We ran strained cells' stresses (r²SCAN) on RbCuHfS3 (Cmcm) (temperature: 900, bands: hse06, carriers: electrons, doping: 19) and found that its longitudinal modulus C_L as entered in AMSET is 85 GPa.
When Sn4Te3Se (Pm) (temperature: 900, bands: hse06, carriers: electrons, doping: 19) is calculated with strained cells' stresses (r²SCAN+rVV10), the longitudinal modulus C_L as entered in AMSET is 49 GPa.
We ran strained cells' stresses (r²SCAN) on Sr2Sn (Pnma) (temperature: 600, bands: hse06, carriers: electrons, doping: 19) and found that its longitudinal modulus C_L as entered in AMSET is 48 GPa.
When Cu3TaTe4 (Fmm2) is calculated with strained cells' stresses (r²SCAN), the longitudinal modulus C_L as entered in AMSET is 66 GPa.
When NaHg2InTe4 (I-4) (temperature: 600, bands: hse06, carriers: holes, doping: 19) is calculated with strained cells' stresses (r²SCAN), the longitudinal modulus C_L as entered in AMSET is 43 GPa.
When SnGeSe2 (R3m) (temperature: 300, bands: hse06, carriers: holes, doping: 19) is calculated with strained cells' stresses (r²SCAN+rVV10), the longitudinal modulus C_L as entered in AMSET is 67 GPa.
We ran strained cells' stresses (r²SCAN+rVV10) on As2Te2Se (R-3m) (temperature: 600, bands: hse06, carriers: holes, doping: 19) and found that its longitudinal modulus C_L as entered in AMSET is 67 GPa.
We ran strained cells' stresses (r²SCAN+rVV10) on chalcopyrite CuGaTe2 (I-42d) and found that its longitudinal modulus C_L as entered in AMSET is 96 GPa.
When Ga2MoO6 (P42/mnm) is calculated with strained cells' stresses (r²SCAN), the longitudinal modulus C_L as entered in AMSET is 358 GPa.
We ran strained cells' stresses (r²SCAN) on Ba2SiSb2As2 (Fdd2) (temperature: 300, bands: hse06, carriers: electrons, doping: 19) and found that its longitudinal modulus C_L as entered in AMSET is 63 GPa.
We ran strained cells' stresses (r²SCAN+rVV10) on Cu2HgSiTe4 (Pmn21) (temperature: 600, bands: hse06, carriers: holes, doping: 19) and found that its longitudinal modulus C_L as entered in AMSET is 88 GPa.
When NaSiB3 (Pnma) (temperature: 300, bands: hse06, carriers: electrons, doping: 19) is calculated with strained cells' stresses (r²SCAN), the longitudinal modulus C_L as entered in AMSET is 206 GPa.